compound; case; theory; remark; stable charge state at the a-In2O3 VBM [e]
vacant O site with NH introduced, near the interface of amorphous HfO2 on amorphous In2O3; a-HfO2 side of interface 1, d = 2.0 Å; TASK; "one site in one model; shallow levels aren't counted; the passivant doesn't stay bonded at the defect; the defect moves or rebonds away from this site; a nearby site is lower; a lower state of another sort isn't counted; includes a wider rearrangement of the stack; a more oxidized form may be more stable"; 6